{"compound": "Ba2FeUO6", "space_group": "No. 139", "method": "r2SCAN+U", "calculated density [g/cc]": 7.35, "decomposition energy (negative if stable) [meV atom⁻¹]": 22}
{"compound": "RbNaIn2Te4", "space_group": "No. 97", "method": "r2SCAN meta-GGA", "calculated density [g/cc]": 5.05, "decomposition energy (negative if stable) [meV atom⁻¹]": 18, "crystal binding energy relative to isolated atoms [eV per atom]": 2.77}
{"compound": "SrCaSi2N4", "space_group": "No. 7", "method": "r2SCAN meta-GGA", "calculated density [g/cc]": 3.82, "crystal binding energy relative to isolated atoms [eV per atom]": 5.41}
{"compound": "Ti3Ni3Si2B", "space_group": "No. 189", "method": "GGA-PBE", "calculated density [g/cc]": 5.78, "crystal binding energy relative to isolated atoms [eV per atom]": 5.75, "DOS at the Fermi level [per eV per atom]": 0.47}
{"compound": "SrCu3O4", "space_group": "Cmmm", "method": "r2SCAN meta-GGA", "calculated density [g/cc]": 5.35, "crystal binding energy relative to isolated atoms [eV per atom]": 4.43}
{"compound": "Li2PdF5", "space_group": "No. 15", "method": "r2SCAN meta-GGA", "calculated density [g/cc]": 4.08, "decomposition energy (negative if stable) [meV atom⁻¹]": 9, "crystal binding energy relative to isolated atoms [eV per atom]": 3.80}
{"compound": "RaBaFe4O8", "space_group": "No. 162", "method": "r2SCAN+U", "calculated density [g/cc]": 5.29}
{"compound": "NpPtSb", "space_group": "No. 216", "method": "r2SCAN+rVV10", "calculated density [g/cc]": 12.48, "crystal binding energy relative to isolated atoms [eV per atom]": 5.62}
{"compound": "MgSnBr4", "space_group": "C2/m", "method": "r2SCAN+rVV10", "calculated density [g/cc]": 4.22, "decomposition energy (negative if stable) [meV atom⁻¹]": 48, "crystal binding energy relative to isolated atoms [eV per atom]": 3.09}
{"compound": "FeO", "space_group": "No. 40", "method": "r2SCAN+U", "calculated density [g/cc]": 5.04, "experiment": "FeO (wüstite, Fm-3m): density 5.7 g/cm³"}
{"compound": "UWC2", "space_group": "No. 62", "method": "r2SCAN meta-GGA", "calculated density [g/cc]": 14.60, "decomposition energy (negative if stable) [meV atom⁻¹]": -167, "crystal binding energy relative to isolated atoms [eV per atom]": 7.54, "DOS at the Fermi level [per eV per atom]": 0.60}
{"compound": "RbHgF4", "space_group": "Cmmm", "method": "r2SCAN meta-GGA", "calculated density [g/cc]": 5.56, "decomposition energy (negative if stable) [meV atom⁻¹]": 39, "crystal binding energy relative to isolated atoms [eV per atom]": 2.67}